Compound  Space group  Functional  CBM effective mass [m0]
orthorhombic Cs3Rb2Ca2As3  Imm2  RPBE  0.20
trigonal MgCd2Cl6  P-31m  r2SCAN+D3(BJ)  0.41